(10-10) Pd6SiSb2 surface (space group P-62m, No. 189), 6.0 Å film; MACE-MPA-0 (machine-learned potential); specific surface energy 0.83 J/m^2
Sc3Ga2N5 (space group Immm), (010) surface, 8.9 Å film; r2SCAN+SOC; ionization potential (IP) 4.23 eV
KTlSe2 (space group I4/mcm, No. 140); PET-MAD-S 1.6 (machine-learned potential); E_f -0.83 eV/atom
CaAu2In2 (space group I4/mmm, No. 139); r2SCAN+D3(BJ)-ATM; DOS within ~0.2 eV of E_F 0.453 states/eV per atom
InGa6As7 (space group Cm, No. 8), Bi atom occupying an As lattice site (site 5 of 7), 1 in 21; r2SCAN; substitution energy E_sub 1.21 eV
Cr2Fe (space group Fmmm, No. 69); MEAM (force field); polycrystalline shear modulus in the Voigt-Reuss-Hill approximation 95.25 GPa; isotropic Young's modulus in the Voigt–Reuss–Hill (VRH) scheme 244.2 GPa; Poisson's ratio from the Hill-averaged bulk and shear moduli 0.282; speed of sound (longitudinal, polycrystalline) 6.491 km s⁻¹; polycrystalline transverse sound velocity 3.577 km s⁻¹; elastic Debye temperature θ_D 520.1 K
(110) PdAl2 surface (space group Fm-3m, No. 225), 10.4 Å film; PBEsol; DOS within ~0.2 eV of E_F 0.455 states/eV per atom
Rh2Ni3, slab cut parallel to the (001) plane, about 13 Å thick ({110} on the underlying cubic axes), with Pt for the outermost Ni; r2SCAN (remark: doubtful); work function 5.51 eV
Mg2CdHgTe4 (space group I-4, No. 82), As atom occupying a Te lattice site, 1 in 16; HSE06; theoretical max. energy gap near E_F 1.686 eV; theoretical energy of the lowest unoccupied state relative to the highest occupied state 0.000 eV; max. atomic spin moment m_s 0.205 μB
In5AlAs4Sb2 (space group P1, No. 1), neutral Al on the As site (site 2 of 4), 24-atom cell; mBEEF; theoretical energy of the lowest unoccupied state relative to the highest occupied state 0.000 eV
TiMo2 (space group I4/mmm), Hf substituting for Ti, 1 in 9; r2SCAN+SOC; DOS within ~0.4 eV of E_F 0.850 states/eV per atom
Ga5BN6 (space group P-62m, No. 189); r2SCAN+rVV10; polycrystalline shear modulus in the Voigt-Reuss-Hill approximation 52.71 GPa; isotropic Young's modulus in the Voigt–Reuss–Hill (VRH) scheme 136.5 GPa; Poisson's ratio from the Hill-averaged bulk and shear moduli 0.295
Ti5VC2N4 (space group Cm, No. 8), W atom occupying a Ti lattice site (site 4 of 5), 1 in 15; r2SCAN; DOS within ~0.4 eV of E_F 0.392 states/eV per atom
(100) SrMnNiGe2 surface (space group I-4m2, No. 119), 6.2 Å film; PBEsol; specific surface energy 1.31 J/m^2
In5AsSb4 (space group Cm), (010) surface, 9.1 Å film; PBEsol; electron affinity 3.85 eV
(010) In2GaAl2As5 surface (space group Imm2, No. 44), 4.1 Å film; r2SCAN; theoretical minimum vertical band gap 1.789 eV
Y3Sc4N7 (space group Immm, No. 71); HSE06; theoretical max. energy gap near E_F 0.963 eV; theoretical energy of the lowest unoccupied state relative to the highest occupied state 0.963 eV
CoAgCu4 (space group P4mm), (110) surface, 5.5 Å film; HISS (remark: doubtful: it includes the strain energy of another functional's geometry); specific surface energy 1.12 J/m^2
W5MoAl2 (space group P-4m2, No. 115), Sn atom occupying an Al lattice site, 1 in 8; r2SCAN; DOS within ~0.4 eV of E_F 0.403 states/eV per atom
(101) triuranium silicide surface (space group I4/mcm, No. 140), 7.3 Å film; LDA; work function 3.66 eV
In4GaAl2N7 (space group Cm, No. 8); mTASK; theoretical max. energy gap near E_F 1.419 eV; theoretical energy of the lowest unoccupied state relative to the highest occupied state 1.419 eV
Na2Li4W3O12 (space group P-1, No. 2); PBEsol; static dielectric constant κ 5.1
HfTiWGe6 (space group P2, No. 3), neutral Ge vacancy (next to 5 Ge, 1 Hf, 1 Ti and 3 W), 36-atom cell; PBEsol; DOS within ~0.4 eV of E_F 0.381 states/eV per atom
Pt6Ga8Ge (space group R-3, No. 148), Ni atom occupying a Pt lattice site, 1 in 12; LDA; DOS within ~0.4 eV of E_F 0.221 states/eV per atom